{"compound": "MnFePtNi9", "space_group": "P4mm", "method": "PBEsol", "a [Å]": 3.537, "unit-cell edge length c [Å]": 10.59, "crystallographic density D_x [g/cm^3]": 10.45, "average nearest-neighbor distance [Å]": 2.470}